Relaxed structures from a DFT study of H at the Σ3 (111)[1-10] symmetric tilt grain boundary (coherent twin) in fcc Ir

They can include metastable forms and reference structures, such as a clean host or a free molecule. Learned potentials proposed many of the starting structures, and made any amorphous part.

A bicrystal and its third vector (HIr144), relaxed in r2SCAN:
145
Lattice="8.1564 -4.7091 0.0001 8.1564 4.7091 0 0.0002 -0.0001 26.6594" pbc="T T T"
Ir 6.121 -3.534 0
Ir 8.839 -3.534 -0.001
Ir 2.043 -1.18 -0.001
Ir 4.762 -1.179 0
Ir 7.48 -1.179 0
Ir 10.199 -1.179 0
Ir 12.918 -1.179 0
Ir 3.403 1.176 -0.001
Ir 6.121 1.175 0
Ir 8.839 1.175 0
Ir 11.559 1.175 0
Ir 7.48 3.53 0
Ir 7.48 -4.319 2.229
Ir 3.402 -1.964 2.229
Ir 6.121 -1.964 2.228
Ir 8.84 -1.964 2.229
Ir 11.558 -1.964 2.229
Ir 2.043 0.39 2.228
Ir 4.761 0.39 2.229
Ir 7.48 0.39 2.228
Ir 10.199 0.39 2.228
Ir 12.918 0.39 2.228
Ir 6.121 2.745 2.228
Ir 8.84 2.745 2.229
Ir 4.761 -2.749 4.436
Ir 7.48 -2.749 4.436
Ir 10.199 -2.749 4.436
Ir 0.683 -0.394 4.436
Ir 3.402 -0.394 4.436
Ir 6.121 -0.394 4.436
Ir 8.84 -0.394 4.436
Ir 11.559 -0.394 4.436
Ir 14.277 -0.394 4.436
Ir 4.762 1.96 4.436
Ir 7.48 1.96 4.436
Ir 10.199 1.96 4.436
Ir 6.121 -3.534 6.659
Ir 8.84 -3.534 6.66
Ir 2.043 -1.179 6.66
Ir 4.761 -1.179 6.659
Ir 7.48 -1.179 6.659
Ir 10.199 -1.18 6.659
Ir 12.918 -1.179 6.659
Ir 3.402 1.175 6.66
Ir 6.121 1.176 6.659
Ir 8.84 1.175 6.659
Ir 11.559 1.175 6.659
Ir 7.481 3.53 6.659
Ir 7.48 -4.319 8.883
Ir 3.403 -1.965 8.883
Ir 6.12 -1.964 8.882
Ir 8.84 -1.963 8.883
Ir 11.559 -1.963 8.883
Ir 2.043 0.39 8.883
Ir 4.763 0.39 8.883
Ir 7.481 0.39 8.883
Ir 10.199 0.39 8.882
Ir 12.918 0.39 8.883
Ir 6.122 2.745 8.882
Ir 8.839 2.744 8.883
Ir 4.762 -2.749 11.092
Ir 7.477 -2.747 11.086
Ir 10.199 -2.747 11.088
Ir 3.404 -0.396 11.088
Ir 6.122 -0.394 11.092
Ir 8.84 -0.394 11.092
Ir 11.559 -0.394 11.092
Ir 14.277 -0.394 11.092
Ir 4.765 1.962 11.086
Ir 7.481 1.96 11.092
Ir 10.199 1.957 11.086
Ir 8.838 4.313 11.088
Ir 8.809 -3.516 13.3
Ir 4.769 -1.184 13.325
Ir 7.482 -1.178 13.327
Ir 10.2 -1.171 13.324
Ir 12.917 -1.177 13.327
Ir 3.433 1.193 13.301
Ir 6.122 1.174 13.327
Ir 8.838 1.175 13.327
Ir 11.561 1.175 13.327
Ir 14.277 1.174 13.327
Ir 7.473 3.525 13.324
Ir 10.2 3.495 13.301
H 2.038 0.392 14.462
Ir 7.472 -2.744 15.566
Ir 10.2 -2.713 15.587
Ir 3.434 -0.412 15.587
Ir 6.125 -0.392 15.562
Ir 8.836 -0.393 15.562
Ir 11.563 -0.393 15.562
Ir 14.274 -0.392 15.562
Ir 10.2 1.95 15.565
Ir 4.771 1.965 15.565
Ir 7.481 1.956 15.562
Ir 12.918 1.956 15.562
Ir 8.809 4.297 15.587
Ir 7.479 -4.317 17.776
Ir 6.121 -1.964 17.776
Ir 8.838 -1.964 17.776
Ir 11.561 -1.964 17.776
Ir 2.043 0.39 17.786
Ir 4.764 0.392 17.776
Ir 7.481 0.39 17.775
Ir 10.2 0.39 17.776
Ir 12.918 0.39 17.775
Ir 6.122 2.745 17.776
Ir 8.841 2.743 17.776
Ir 11.558 2.743 17.776
Ir 6.121 -3.535 19.998
Ir 8.839 -3.533 20
Ir 4.762 -1.18 20
Ir 7.481 -1.179 19.998
Ir 10.199 -1.179 20
Ir 12.918 -1.179 19.998
Ir 3.404 1.176 20
Ir 6.121 1.175 19.998
Ir 8.839 1.175 19.998
Ir 11.56 1.175 19.998
Ir 7.48 3.529 20
Ir 10.199 3.528 19.999
Ir 4.761 -2.749 22.223
Ir 7.48 -2.749 22.222
Ir 10.199 -2.749 22.222
Ir 0.684 -0.394 22.222
Ir 3.402 -0.395 22.222
Ir 6.121 -0.394 22.223
Ir 8.84 -0.395 22.223
Ir 11.559 -0.395 22.223
Ir 14.278 -0.394 22.223
Ir 4.762 1.96 22.222
Ir 7.481 1.96 22.223
Ir 10.199 1.96 22.222
Ir 7.481 -4.319 24.43
Ir 3.402 -1.964 24.43
Ir 6.121 -1.964 24.43
Ir 8.84 -1.964 24.43
Ir 11.559 -1.964 24.43
Ir 2.043 0.39 24.43
Ir 4.761 0.39 24.43
Ir 7.481 0.39 24.429
Ir 10.199 0.39 24.43
Ir 12.918 0.39 24.429
Ir 6.121 2.745 24.43
Ir 8.84 2.745 24.43

A bicrystal and its third vector (HIr60), relaxed in r2SCAN:
61
Lattice="4.0782 2.3546 0 -5.4376 4.7091 0 -0.0001 0 26.6888" pbc="T T T"
Ir 0.679 1.177 0.002
Ir -3.399 3.531 0.002
Ir -0.681 3.531 0.002
Ir 2.038 3.531 0.002
Ir -2.04 5.886 0.002
Ir -2.037 2.748 2.231
Ir 0.681 2.748 2.231
Ir 3.4 2.748 2.231
Ir -3.397 5.103 2.231
Ir -0.678 5.103 2.231
Ir -0.678 1.963 4.439
Ir 2.041 1.963 4.439
Ir -4.756 4.318 4.439
Ir -2.037 4.318 4.439
Ir 0.682 4.318 4.439
Ir 0.681 1.178 6.662
Ir -3.398 3.533 6.662
Ir -0.679 3.533 6.662
Ir 2.04 3.532 6.662
Ir -2.038 5.887 6.662
Ir -2.039 2.748 8.885
Ir 0.68 2.748 8.885
Ir 3.399 2.748 8.886
Ir -3.397 5.103 8.885
Ir -0.679 5.102 8.886
Ir -0.681 1.965 11.091
Ir 2.04 1.965 11.094
Ir -4.756 4.319 11.087
Ir -2.037 4.318 11.094
Ir 0.681 4.315 11.091
Ir 0.652 1.195 13.314
Ir -3.398 3.501 13.314
Ir -0.668 3.53 13.339
Ir 2.043 3.544 13.339
Ir -2.014 5.902 13.309
H -3.394 5.106 14.465
Ir -0.686 1.966 15.588
Ir 2.039 1.997 15.612
Ir -4.777 4.306 15.616
Ir -2.01 4.3 15.612
Ir 0.679 4.31 15.588
Ir -2.041 2.747 17.808
Ir 0.678 2.746 17.808
Ir 3.4 2.748 17.808
Ir -3.398 5.102 17.817
Ir -0.678 5.103 17.808
Ir 0.679 1.179 20.03
Ir -3.398 3.531 20.03
Ir -0.679 3.532 20.03
Ir 2.04 3.533 20.03
Ir -2.038 5.887 20.033
Ir -0.678 1.962 22.254
Ir 2.041 1.963 22.255
Ir -4.756 4.318 22.253
Ir -2.038 4.318 22.255
Ir 0.681 4.318 22.254
Ir -2.038 2.747 24.462
Ir 0.681 2.747 24.462
Ir 3.4 2.747 24.462
Ir -3.398 5.102 24.463
Ir -0.679 5.102 24.462

A bicrystal and its third vector (HIr36), relaxed in r2SCAN:
37
Lattice="4.0782 -2.3546 0.0001 4.0782 2.3546 0.0001 0.0004 0 26.7245" pbc="T T T"
Ir 2.041 -1.176 0.002
Ir 4.759 -1.176 0.002
Ir 3.4 1.179 0.003
Ir 3.4 -1.961 2.232
Ir 2.04 0.394 2.231
Ir 4.759 0.394 2.232
Ir 0.681 -0.391 4.439
Ir 3.4 -0.391 4.439
Ir 6.119 -0.391 4.439
Ir 2.04 -1.176 6.662
Ir 4.759 -1.176 6.662
Ir 3.399 1.178 6.663
Ir 3.399 -1.961 8.887
Ir 2.039 0.394 8.884
Ir 4.758 0.394 8.887
Ir 0.68 -0.391 11.09
Ir 3.397 -0.39 11.09
Ir 6.117 -0.392 11.09
Ir 4.731 -1.16 13.322
Ir 6.117 1.148 13.323
Ir 3.424 1.194 13.323
H 2.03 0.396 14.497
Ir 3.425 -0.406 15.641
Ir 6.118 -0.361 15.642
Ir 4.732 1.948 15.642
Ir 3.399 -1.961 17.844
Ir 4.759 0.394 17.844
Ir 2.04 0.394 17.854
Ir 2.041 -1.178 20.066
Ir 4.758 -1.175 20.066
Ir 3.402 1.18 20.067
Ir 0.681 -0.391 22.29
Ir 3.401 -0.391 22.291
Ir 6.119 -0.39 22.291
Ir 3.4 -1.961 24.498
Ir 2.041 0.394 24.499
Ir 4.76 0.394 24.499
